Crystal & System & Functional & Remark & Si 2p3/2 binding energy (referenced to the vacuum level of the adsorbate-free surface, calibrated to one measured line) [eV] \\
\hline
amorphous InGaZnO4 with 6.9 OH per nm² & Si atom (bonded to 2 H and 2 I, and to O of the surface) of intact adsorbed SiH2I2, coverage 0.86 per nm² & HSE06 ΔSCF on r2SCAN+rVV10 geometries & its lab check passed, but had no case like this; one small patch, and a learned potential made the glass; the surface is metastable, as it has a lower form; at best metastable, as a reacted form is lower & 107.16 \\